{"compound": "Sn4AgSb5", "space_group": "I4/mmm", "method": "SOGGA", "DOS within ~0.2 eV of EF [states/eV per atom]": 0.534}
{"compound": "(010)-oriented TlMgCsTe2 surface", "space_group": "C2/m", "system": "t_film = 9.4 Å", "method": "AM05", "ionization energy [eV]": 4.0}
{"compound": "(110)-oriented Al4Ni3Ru2Ti surface", "space_group": "P4mm", "system": "t_film = 8.4 Å", "method": "DFT-PBEsol", "surface energy γ [J/m²]": 2.1}
{"compound": "Sn2TiZr2Se10", "space_group": "P3m1", "system": "antimony incorporated on the tin sublattice (Sb_Sn) (site 1 of 2), sublattice concentration 1/6", "method": "r²SCAN+D3(BJ)", "lattice parameter a [Å]": 3.763, "lattice parameter c [Å]": 30.83, "average distance from the dopant site to its 6 nearest neighbors [Å]": 2.740, "change in cell volume per atom [%]": 0.168}
{"compound": "In3P2As", "space_group": "Cc", "method": "DFT-PBEsol", "formation enthalpy [eV/atom]": -0.2}
{"compound": "(11-20)-oriented Mo6Ta surface", "space_group": "R-3", "system": "t_film = 11.8 Å", "method": "DFT-HSE06", "DOS within ~0.2 eV of EF [states/eV per atom]": 0.564}
{"compound": "Ag5MgSr", "system": "film with its surfaces parallel to the (100) planes, thickness ≈ 7 Å", "method": "DFT-r2SCAN", "work function [eV]": 4.0}
{"compound": "Ir2Mo", "system": "film with its surfaces parallel to the (001) planes, thickness ≈ 11 Å, indexed as {0001} in the underlying hexagonal cell, Co substituted for the outermost Ir", "method": "DFT-HSE06", "remark": "doubtful", "work function [eV]": 4.2}
{"compound": "CsKS", "space_group": "P4/nmm", "system": "(100) surface, 12.6 Å film", "method": "DFT-HSE06", "calculated minimum vertical band gap [eV]": 2.436}
{"compound": "(001)-oriented CoTiP surface", "space_group": "Pnma", "system": "t_film = 6.8 Å", "method": "DFT-PBEsol", "DOS within ~0.2 eV of EF [states/eV per atom]": 0.934}
{"compound": "MoPO4", "space_group": "Cmcm", "method": "GAM", "remark": "not the ground state", "maximum atom-resolved spin moment [Bohr magnetons]": 2.636}
{"compound": "InTe (indium(II) telluride)", "space_group": "Fm-3m", "system": "antimony incorporated on the indium sublattice (Sb_In), dopant: Sb, 6.25%", "method": "DFT-r2SCAN", "lattice parameter a [Å]": 6.241}